PBEsol on HSE06 geometries predicts that the complex formed by a carbon-on-oxygen substitution and a chlorine-on-oxygen substitution in alpha-Al$_{2}$O$_{3}$ [R$\bar{3}$c] (charge 0, spin 1/2, about C1 symmetry, nucleus: Al with 5 O at 1.84 to 2.22 Å and 1 C at 1.97 Å, 1.97 Å from the atom with the most spin) has a ²⁷Al quadrupolar coupling constant of -11.8 MHz and an integrated spin magnetization in the atom's Voronoi volume of 0.020 electrons. DD-PBE0 on HSE06 geometries predicts that the complex formed by a lithium-on-aluminum substitution and hydrogen in an interstitial position in w-AlN (charge 0, spin 1/2, about Cs symmetry, nucleus: Al with 4 N at 1.87 to 1.89 Å, 1.89 Å from the atom with the most spin, mean of 2 alike) has a ²⁷Al quadrupolar coupling constant of 3.91 MHz and an integrated spin magnetization in the atom's Voronoi volume of -0.002 electrons.